Computed values

DFT (r2SCAN) predicts that Fe3Ni4Al (No. 139) has a magnetic moment of 1.38 μB/atom.
DFT (r2SCAN) predicts that Sc2Zr3N4 (P-3m1) (remark: the magnetic order is undecided) has a magnetic moment of 0.05 μB/atom.
DFT (r2SCAN) gives Pd6PbTe2 (No. 107) a magnetic moment of 0.00 μB/atom.
DFT (r2SCAN) predicts that LuAgSn (No. 189) has a magnetic moment of 0.00 μB/atom.
DFT (r2SCAN) gives HfZrP (No. 62) a magnetic moment of 0.00 μB/atom.
DFT (r2SCAN) predicts that K4CdV5O15Cl (No. 75) has a magnetic moment of 0.00 μB/atom.
hybrid DFT (HSE06) predicts that BiInSeS2 (No. 11) has a magnetic moment of 0.00 μB/atom.
DFT-PBEsol predicts that ZrNi4Sn (No. 216) has a magnetic moment of 0.00 μB/atom.